DFT results

crystal & symmetry & theory & result & measured \\
\hline
triclinic AuZn$_6$Ga & P$\bar{1}$, No. 2 & DFT-r2SCAN & plasma frequency ω$_p$ 7.60 eV; r.m.s. Fermi speed 12.0 ×10⁵ m/s; product of electrical resistivity ρ and carrier mean free path λ 10.7 ×10⁻¹⁶ Ω m²; lowest free-carrier plasma energy 7.34 eV; Drude plasma energy (maximum over directions) 8.00 eV; ρλ product along the best axis 9.88 ×10⁻¹⁶ Ω m² & - \\
Sr2MgAu4Si3 & P-4m2 & DFT-r2SCAN & reflectance at a wavelength of 450 nm 48 %; reflectance at a wavelength of 550 nm 54 %; reflectance at a wavelength of 633 nm 52 %; reflectance at a wavelength of 650 nm 51 % & - \\
monoclinic La$_4$Rh$_2$In$_5$ & P2/m, No. 10 & DFT-r2SCAN & heat of formation -0.69 eV atom⁻¹ & - \\
trigonal ThScZn$_2$Ga$_2$ & P$\bar{3}$m1, No. 164 & DFT-r2SCAN & Fermi-level density of states g(E$_F$) in the presence of SOC 0.44 per eV per atom & - \\
Hf2Zr & Cmcm & DFT-r2SCAN & ε$_2$^inter(0.5 eV) 21; ε$_2$^inter(0.75 eV) 41; ε$_2$^inter(1 eV) 44; ε$_2$^inter(1.25 eV) 31; ε$_2$^inter(1.5 eV) 29; ε$_2$^inter(2 eV) 28 & - \\
monoclinic CsSrMnBr$_5$ & C2/c, No. 15 & DFT-HSE06 & calculated energy gap 4.99 eV & - \\
orthorhombic BaZn(TeO$_3$)Cl$_2$ & Pnma, No. 62 & r2SCAN shifted to the HSE06 gap & refractive index along the a axis at 589 nm 1.86; refractive index at 589 nm for light polarized along b 1.85; RI at 589 nm (along c) 1.84 & - \\
ScMg5Ag4 & P4/mmm & DFT-r2SCAN & modulus of elasticity in shear 26.7 GPa; Young's modulus (Y) 70.4 GPa; Poisson coefficient 0.32; ρ$_{calc}$ 5.19 g cm⁻³; hydrostatic bulk modulus 64.2 GPa; A^U 4.2 & - \\
monoclinic Ba$_3$Rh$_2$Zn$_4$ & C2/m, No. 12 & DFT-r2SCAN & hyperbolic spectral bandwidth Δ(ħω) 0.00 eV; average interband contribution to Im(ε) in the 800–2500 nm range 26 & - \\
BaPd2SnSe4 & I-42m & r2SCAN+rVV10 & average Bader charge of Ba 1.46 e; average Bader charge of Pd 0.08 e; average Bader charge of Sn 1.16 e; average Bader charge of Se -0.70 e & - \\
monoclinic HgNb$_2$O$_6$ & C2/m, No. 12 & DFT-r2SCAN & volume 13.6 Å³/atom & - \\
monoclinic Nd$_2$MgSnO$_6$ & P2$_1$/c, No. 14 & DFT-r2SCAN & average Bader volume of Nd 16.1 Å^3; average Bader volume of Mg 4.5 Å^3; average Bader volume of Sn 9.5 Å^3; average Bader volume of O 13.4 Å^3 & - \\
hexagonal ordered MgZrGa$_{0.5}$Al$_{0.5}$ & P$\bar{6}$m2, No. 187 & DFT-r2SCAN & L* 76; color coordinate a* 1; b* -1; C* (CIELAB color) 1 & - \\
monoclinic LiSc$_2$Br$_6$ & C2/c, No. 15 & r2SCAN+rVV10 & scandium 3d occupation number per atom 1.7; bromine 4p occupation number per atom 5.5; Br 4p-band center vs. VBM (occupied states) -4.56 eV & - \\
scheelite lutetium phosphate & - & r2SCAN shifted to the HSE06 gap & refractive index perpendicular to the c axis at 589 nm 1.84; RI at 589 nm (along c) 1.83 & LuPO4 (I41/amd): refractive index 1.675 (at 589 nm, in the basal plane), refractive index 1.855 (at 589 nm, along c) \\
tetragonal Sr$_2$RhBiN & P4/mmm, No. 123 & r2SCAN+rVV10 & real permittivity ε′ at 633 nm -1.1; imaginary relative permittivity (2nk) at 633 nm 4.8 & - \\
trigonal Hf$_2$C & P$\bar{3}$m1, No. 164 & DFT-r2SCAN & modulus of elasticity in shear 65.3 GPa; Young's modulus (Y) 171 GPa; Poisson coefficient 0.31; ρ$_{calc}$ 12.4 g cm⁻³; hydrostatic bulk modulus 147 GPa; A^U 6.8 & - \\
Ca3CuZn8 & R3m & DFT-r2SCAN & electronic DOS at the Fermi energy 0.37 per eV per atom & - \\
hexagonal Mg$_2$Ni$_3$Ir & P6$_3$/mmc, No. 194 & DFT-r2SCAN & volume 13.5 Å³/atom & - \\
rhombohedral YBi(BO$_3$)$_2$ & R$\bar{3}$, No. 148 & r2SCAN with spin–orbit coupling & SOC-corrected r2SCAN band gap 3.50 eV & - \\
monoclinic Li$_2$Ba$_2$CeO$_5$ & C2/m, No. 12 & DFT-r2SCAN & B/G 1.86; P-wave velocity V$_P$ 4.97 km/s; v$_t$ 2.78 km/s; mean sound velocity v$_m$ 3.09 km/s; θ$_{Debye}$ 373 K; amorphous limit of the lattice thermal conductivity 0.96 W m-1 K-1 & - \\
orthorhombic Sr$_3$Mg$_2$In$_9$ & Immm, No. 71 & DFT-r2SCAN & ε$_2$^inter(0.5 eV) 56; ε$_2$^inter(0.75 eV) 33; ε$_2$^inter(1 eV) 29; ε$_2$^inter(1.25 eV) 28; ε$_2$^inter(1.5 eV) 32; ε$_2$^inter(2 eV) 28 & - \\
monoclinic WCrSi$_4$ & C2/m, No. 12 & DFT-r2SCAN & Fermi-level density of states g(E$_F$) in the presence of SOC 0.08 per eV per atom; spin-orbit-corrected cohesive energy E$_{coh}$ 5.20 eV atom⁻¹ & - \\
wolframite indium tantalate & - & DFT-r2SCAN & B/G 2.50; P-wave velocity V$_P$ 5.95 km/s; v$_t$ 3.04 km/s; mean sound velocity v$_m$ 3.41 km/s; θ$_{Debye}$ 442 K; amorphous limit of the lattice thermal conductivity 1.3 W m-1 K-1 & - \\